r2SCAN gives the (110) surface of MgTiCuIn (space group P4mm) (8.5 Å film) a work function φ of 4.10 eV.